Computed values

Q: What does PBEsol give for monoclinic P21/c ZrO2 co-doped with Mg (6.25%) and W (6.25%) on the cation sublattice (stress-free, one quasi-random Zr28Mg2W2O64 cell)?
A: The mean static dielectric constant at fixed strain is 21.7, the minimum principal static dielectric constant (clamped, constant strain) is 17.5, the second-largest principal static permittivity at constant strain is 22.8 and the maximum principal value of the clamped static dielectric tensor (constant strain) is 24.7.

Q: What does PBE0-D3(BJ)/SMD//B3LYP-D4 give for the cleavage of the Hf–O bond by HF in water for the Hf(OH)3-OHf(OH)3 cluster model of HfO2 (no further explicit waters, etchant at 1 mol/L, a path on which the metal first binds the new group) (remark: this method missed its lab check; includes the metal's uptake of water; the metal may hold too few waters; forms with a further bridge, which can be much lower, were left out)?
A: The reactant-complex free energy at 25 °C, referenced to the free reactants is -21.8 kJ mol⁻¹, the G(TS1) − G(separated reactants) for Hf–F bond formation with H transfer at 25 °C is -12.6 kJ mol⁻¹, the free energy of intermediate 1 (bond not yet cleaved, new ligand other than water bound to the metal) at 25 °C with respect to the separated reactants is -80.0 kJ mol⁻¹, the ΔG of TS2 vs. separated reactants (H transfer, 25 °C) is -19.0 kJ mol⁻¹, the second-intermediate free energy referenced to the free reactants (bond not yet broken, entering group other than water bonded to the metal, 25 °C) is -60.5 kJ mol⁻¹ and the relative Gibbs energy of the post-reaction complex (25 °C, separated reactants as zero) is -24.9 kJ mol⁻¹.

Task: estimate the LDA on r2SCAN+rVV10 geometries result for a freestanding (111)-oriented Hf0.5Zr0.5O2 thin film 5 cation layers thick, cut from the ferroelectric orthorhombic Pca2_1 phase (polar axis c, Hf and Zr in alternate planes, with 1 × (O²⁻ added on the positive face and O²⁻ taken off on the negative face) per 45 Å² cell) (remark: not checked against measurements; includes the effect of the field from its faces' net charge).
Answer: slab energy in excess of the bulk crystal divided by the total area of both surfaces 1.575 J/m², E − E(bulk monoclinic P21/c) 489.4 meV per cation and energy of the modified slab minus that of the bare slab, per pair of charges added to the faces -0.089 eV

Q: What does r2SCAN give for an ordered alloy with Au on 1 of 16 Mo sites in Mo (space group Im-3m) (neutral Mo15Au cell of symmetry Pm-3m, in tension along [100], other stresses relaxed)?
A: The transverse strain perpendicular to the loading direction and to [010] at 1% tensile strain is -0.3 %, the transverse strain perpendicular to the loading direction and to [010] at 2.5% tensile strain is -0.8 %, the transverse strain perpendicular to the loading direction and to [010] at 5% tensile strain is -1.5 %, the transverse strain perpendicular to the loading direction and to [010] at 7.5% tensile strain is -2.2 %, the transverse strain perpendicular to the loading direction and to [010] at 10% tensile strain is -3.0 % and the transverse strain perpendicular to the loading direction and to [010] at 11.2% tensile strain is -3.4 %.

Task: estimate the r2SCAN+rVV10 on rev-vdW-DF2 geometries result for an ordered monolayer of the phosphonic acid C8H19O3P (R-PO(OH)2 → RPO3H* + H*, R = octyl, H* on a surface anion) on bare (1-102) surface of α-Al2O3 (2.74 molecules per nm², 2 per cell) (remark: this kind of calculation missed its lab check; such changes were mostly too negative; protons moved, so the layer isn't quite the equation's product).
Answer: vacuum level shift ΔE_vac on coating, excluding band bending -0.20 eV

Task: estimate the DD-r2SCAN result for beryllium substituting for silicon adjacent to beryllium substituting for silicon in 4H-carborundum (in its lowest form at each charge) (remark: not checked against measurements).
Answer: P_min (q = 0), lowest principal value of the elastic dipole tensor Pij (P > 0 for expansion) -7.1 eV, P2 (q = 0), elastic dipole tensor eigenvalue with P1 ≤ P2 ≤ P3 (positive for expansion) -0.7 eV and largest principal value of the elastic dipole tensor in charge state 0 (positive for lattice expansion) 6.6 eV

Task: estimate the rev-vdW-DF2 on r2SCAN+rVV10 geometries result for the reaction Nb-O + HBr → Nb-Br + H-O of one molecule with one Nb-O bond in Nb2O5 glass (at one 2.01 Å bond picked as typical, with the attacked Nb bonded to 5 O, and the leaving O to 2 Nb at an angle of 141° to the bond) (remark: the same calculation in r2SCAN+rVV10 missed its lab check on reaction energies; a learned potential made the glass; other bonds change too; the search is unsure in glasses with a metal; the molecule splits at another bond first; the attacked bond doesn't fully break).
Answer: reaction energy ΔE referenced to the isolated molecule and the bare glass, negative if favorable -0.05 eV

Q: What does HSE06 (relaxed in HSE06) give for O vacancy in amorphous Ga–Sn–Zn–O with a cation ratio Ga:Sn:Zn of 1:2:4 (mean over sites) (remark: a learned potential made the glass; not checked against measurements; the RPA puts such levels lower in energy; some of its traps are shallow in r2SCAN, and may ionise in a larger cell)?
A: The (2+/0) CTL below the CBM is 0.02 eV, the (+2/0) charge transition level below the conduction band minimum, after any downhill hop in each charge state is 0.01 eV and the EC − ε(+2/0), both charge states at one site is 0.24 eV.

Task: estimate the RPBE result for a single Ti adatom on Fe(100) (remark: functionals disagree on its spin).
Answer: nearest-neighbor Fe distance at the saddle point of the minimum-barrier hop 2.14 Å, vertical distance above the clean surface's outermost atom at the saddle of the minimum-barrier hop 1.11 Å, Bader charge in the transition state (TS) of the easiest hop 0.79 e and magnitude of the adatom's Hirshfeld magnetic moment (spin only) at the easiest hop's transition state 0.97 Bohr magnetons

Q: What does LC-ωPBE-D3(BJ)/SMD//B3LYP-D4 with no outer waters give for the aqueous equilibrium [Hf(OH)2(H2O)6]²⁺ + C7H6O3 ⇌ [Hf(C7H4O3)(H2O)6]²⁺ + 2 H2O (ligand, in any protonation state: salicylate) (remark: not checked against measurements, and ωB97M-V/SMD's mean absolute error on binding constants is 9.3 log units)?
A: The log K at 25 °C is 6.3.

Task: estimate the HSE06 result for selenium substituting for oxygen in cubic strontium titanium trioxide.
Answer: Se–O nearest-neighbour bond length for charge +4 1.79 Å, distance of the Se atom from the lattice site, charge +4 1.10 Å, Se–O nearest-neighbour bond length for charge +2 1.84 Å, distance of the Se atom from the lattice site, charge +2 0.13 Å, Se–Ti nearest-neighbour bond length for charge 0 2.32 Å and distance of the Se atom from the lattice site, charge 0 0.26 Å

Q: What does r2SCAN give for O interstitial near the amorphous Al2O3/amorphous In3GaZn2O8 interface (2.3 Å into the amorphous Al2O3 from interface 1, bonded to 2 O at charge +2, bonded to 1 Al + 1 In + 1 Zn at charge -2, Fermi level at the VBM of amorphous In3GaZn2O8, against O2 molecules) (remark: one site in one model; the defect moves or rebonds away from this site; not checked against measurements)?
A: The E_f (q = 0) is 1.35 eV.